Within r2SCAN, GeRuSiY (P21/m) is found to have a reflectance (λ = 450 nm) of 43 %, a reflectance (λ = 550 nm) of 42 %, a reflectance (λ = 633 nm) of 41 % and a reflectance (λ = 650 nm) of 42 %. Within r2SCAN, Pd5SbTl (P4/mmm) is found to have a reflectance (λ = 450 nm) of 57 %, a reflectance (λ = 550 nm) of 65 %, a reflectance (λ = 633 nm) of 70 % and a reflectance (λ = 650 nm) of 70 %.